Simulation summary

Crystal  Symmetry  System  Method  net spin moment [μB per atom]
O (oxygen)  P42/mnm  at 3 GPa  r²SCAN+D3(BJ)  1.00